Computed values

| formula | symmetry | case | functional | remark | DOS near EF (about ±0.4 eV) [states/eV per atom] |
|---|---|---|---|---|---|
| AgTiS2 | C2/m | - | PBEsol | - | 0.388 |
| AlB₂N₃ | P3m1, trigonal | at 2 GPa | rev-vdW-DF2 | doubtful | 0.287 |
| CrN₄NbW₂ | P3m1, trigonal | biaxial ε∥ = -2%, (0001) plane | r2SCAN+SOC | - | 0.434 |
| Ni₃RuSi₈ | P4/mmm, tetragonal | - | LDA (VWN) | doubtful | 0.251 |
| ordered SnS₁.₇₅Te₀.₂₅ | P3m1, trigonal | biaxial ε∥ = +3%, (0001) plane | vdW-DF-C09 | - | 0.134 |
| HgNi₃O₄ | Pm3̄n, cubic | - | PBEsol | - | 0.567 |
| δ-MoN | P63mc | - | optB88-vdW | - | 0.409 |
| N₂TaV | P6̄, hexagonal | - | RPBE | doubtful | 0.233 |
| HfNb₂O₈Zr | P2/m, monoclinic | - | PBE | doubtful | 0.638 |
| ZrNi6Si6 | P6/mmm | -0.75% uniaxial strain along [0001] | LDA | - | 0.554 |
| ordered SrZn₂.₅Cd₂.₅ | P6̄m2, hexagonal | - | PW91 | - | 0.391 |
| Nb4SeTe7 | Pm | - | PBE+D3(BJ) | - | 0.544 |